{"formula": "TiN (100), bare", "case": "reaction Ru(EtCp)2 → C14H17Ru* + H* (by C-H scission, on the surface's metal atoms; Ru(EtCp)2 = bis(ethylcyclopentadienyl)ruthenium) at a full inhibitor layer of phenylphosphonic acid (bound by PhPO3H2 → PC6H6O3* + ½ H2; 4.5 per nm²), 1.78 nm² cell, gas at 10 Pa", "xc": "transition-state theory on optB88-vdW//r2SCAN+rVV10", "remark": "not checked against measurements; from a constrained structure, not a true saddle; with estimated vibrations", "log10 of the reaction probability at 250 °C": -31.1}
{"formula": "a-SiO2 with an OH site density of 4.1 sites/nm²", "case": "reaction [C2H3O2]* + Ru(cymene)(chd) → [C2H3O2]Ru(cymene)* + chd (Ru(cymene)(chd) = (1,3-cyclohexadiene)(p-cymene)ruthenium) at a full inhibitor layer of acetic acid (bound by AcOH + OH* → C2H3O2* + H2O; 3.4 per nm²), 1.45 nm² cell, gas at 10 Pa", "xc": "transition-state theory on optB88-vdW//r2SCAN+rVV10", "remark": "not checked against measurements; from a constrained structure, not a true saddle; one patch of a glass that a learned potential made; the products lie above the transition state; the slab has a lower form; with estimated vibrations", "log10 of the reaction probability at 250 °C": -24.3}